Computed values

compound	case	theory	remark	shortest Rh–X distance (X = any atom) [angstrom]
an extra Rh atom in amorphous Si4O5N2	charge +1, mean over cells' lowest sites	r2SCAN	this method missed its lab check; a learned potential made the glass	2.04
an extra Rh atom in borosilicate glass with four B to 15 Si	charge -1, mean over cells' lowest sites	r2SCAN	this method missed its lab check; the glass is a bond-switching model	1.97
Rh interstitial in a-Nb2O5	q = +3, average of the lowest-energy sites of the cells	r2SCAN	this method missed its lab check; a learned potential made the glass	1.92
an extra Rh atom in amorphous SiOₓ with x = 1.75	charge +3, mean over cells' lowest sites	r2SCAN	this method missed its lab check; the glass is a bond-switching model; charge or spin leaves the guest in some cells; an electronic state is unsure	2.17